First-principles data

| formula | symmetry | method | remark | result |
|---|---|---|---|---|
| Y3Cu6Sn5 | Immm | r²SCAN | - | mean Bader charge on yttrium atoms 1.64 e; mean Bader charge on copper atoms -0.37 e; mean Bader charge on tin atoms -0.54 e |
| K2NdPmTe4 | P2/m | r2SCAN+rVV10 | 4f levels left out | formation energy relative to the convex hull 0.0 meV/atom; crystallographic density Dx 4.97 g cm⁻³; formation energy per atom including spin-orbit coupling -1.661 eV/atom |